{"formula": "hP16-WB3", "case": "(0001)-oriented surface, terminated by a half-occupied layer of W over 3 B", "xc": "DFT-r2SCAN", "work function [eV]": 2.89}
{"formula": "CaZnO2", "sg": "Pna21", "case": "La on Ca's site, in the growth that favours it most", "xc": "r²SCAN with HSE06 band edges", "formation energy at the VBM for charge state +1 [eV]": -2.54, "formation energy at the VBM for charge state 0 [eV]": 1.23}
{"formula": "type-II clathrate Ge", "sg": "Fd-3m", "case": "interstitial Cu", "xc": "DD-RSH-CAM", "charge-state transition level (+/0) referenced to the VBM [eV]": 1.47, "charge-state transition level (+/0) under the CBM [eV]": 0.02}
{"formula": "wurtzite GaN", "sg": "P6_3mc", "case": "In–Ga defect pair (In(Ga)–Ga(i))", "xc": "DFT-HSE06", "remark": "the host may rearrange around In_Ga–Ga_i(-1)", "metastable charge-state transition level (0/-) referenced to the VBM [eV]": 2.92, "metastable charge-state transition level (0/-) under the CBM [eV]": 0.28}
{"formula": "Ge3O4", "sg": "P4_2/mbc", "case": "Cl substitutional on O (Cl(O)), 8g site at (0.33, 0.83, 0.25)", "xc": "DFT-HSE06", "charge-state transition level (+/0) referenced to the VBM [eV]": 2.32, "charge-state transition level (+/0) under the CBM [eV]": 0.86, "charge-state transition level (0/-) referenced to the VBM [eV]": 2.55, "charge-state transition level (0/-) under the CBM [eV]": 0.63}
{"formula": "ZrTaC2", "sg": "R-3m", "case": "(10-11)-oriented surface, terminated by a half-occupied layer of Zr over C", "xc": "DFT-r2SCAN", "work function [eV]": 2.23}
{"formula": "fluorite-type CoSi2", "sg": "Fm-3m", "case": "arsenic dissolved at low concentration", "xc": "DFT-r2SCAN", "remark": "it replaces Si; with a chemical potential of -0.25 eV for the replaced atom", "enthalpy of dissolution of the solute from its elemental form [eV]": 0.49}
{"formula": "AgMg2InSe4", "sg": "I-42m", "case": "In vacancy", "xc": "r²SCAN+rVV10 with HSE06 band edges", "remark": "further charges may be stable", "charge-state transition level (2-/3-) referenced to the VBM [eV]": 2.14, "charge-state transition level (2-/3-) under the CBM [eV]": 0.07}